First-principles data

compound	system	method	remark	result
a-InGaZnO4 functionalized with OH at 6.9 groups/nm²	surface Ga atom (bonded to 5 O; 4.4 Å below the adsorbate-free surface's top heavy atom) beside intact adsorbed Pt(MeCp)Me3, adsorbate coverage of 0.86 per nm²	PBEsol ΔSCF on r²SCAN+rVV10 geometries	its lab check passed, but had no case like this; one small patch, and a learned potential made the glass; the surface is metastable, as it has a lower form; partly dissociated, with a bond stretched by over 18%; its calibration, in a metal, may not carry over; a bond of the surface opens	BE(Ga 2p3/2) relative to E_vac of the surface prior to adsorption (single-line experimental calibration) 1121.78 eV
hydroxyl-covered β-Ga2O3(010) slab with 5.8 terminal and 5.8 bridging OH per nm² of surface	surface Ga atom (bonded to 5 O, and to O of the adsorbate; 1.7 Å below the adsorbate-free surface's top heavy atom) beside the adsorbed product of the step O-H* + AlMe2(OiPr) → O-AlMe(OiPr)* + CH4, adsorbate coverage of 0.73 per nm²	HSE06 ΔSCF on r²SCAN+rVV10 geometries	its lab check passed, but had no case like this; its calibration, in a metal, may not carry over; the product may have lower forms	BE(Ga 2p3/2) relative to E_vac of the surface prior to adsorption (single-line experimental calibration) 1122.70 eV
pristine GaN(10-10)	surface Ga atom (bonded to H and 3 N; 0.2 Å above the adsorbate-free surface's top heavy atom) beside the adsorbed product of the step H2 → H* + H* (H2 dissociates at a bond to H), adsorbate coverage of 1.01 per nm²	HSE06 ΔSCF on r²SCAN+rVV10 geometries	its lab check passed, but had no case like this; its calibration, in a metal, may not carry over; the product may have lower forms	BE(Ga 2p3/2) relative to E_vac of the surface prior to adsorption (single-line experimental calibration) 1121.78 eV
AlN(10-10), with one NH2 on each top Al and one H on each top N	Ga atom (bonded to 3 C, and to N of the surface) of intact adsorbed GaMe3, coverage 1.08 per nm²	PBEsol ΔSCF on r²SCAN+rVV10 geometries	its lab check passed, but had no case like this; its calibration, in a metal, may not carry over	BE(Ga 2p3/2) relative to E_vac of the surface prior to adsorption (single-line experimental calibration) 1120.10 eV
clean (010)-oriented NiSi surface (Pnma convention, b shorter than a and c)	Ga atom (bonded to 3 Cl, and to Si of the surface) of intact adsorbed GaCl3, adsorbate coverage of 0.89 per nm²	RPBE ΔSCF on r²SCAN+rVV10 geometries	its lab check passed, but had no case like this; the thin slab distorts; the surface is metastable, as it has a lower form; partly dissociated, with a bond stretched by over 18%; its calibration, in a metal, may not carry over; at best metastable, as a reacted form is lower	EB(Ga 2p3/2) (EF = 0, calibrated to one experimental line) 1117.36 eV
pristine In0.5Ga0.5As(110)	surface Ga atom (bonded to 3 As, and to N of the adsorbate; 0.6 Å below the adsorbate-free surface's top heavy atom) beside intact adsorbed N2H4, adsorbate coverage of 0.69 per nm²	PBEsol ΔSCF on r²SCAN+rVV10 geometries	its lab check passed, but had no case like this; the alloy is an ordered stand-in; its calibration, in a metal, may not carry over	BE(Ga 2p3/2) relative to E_vac of the surface prior to adsorption (single-line experimental calibration) 1121.59 eV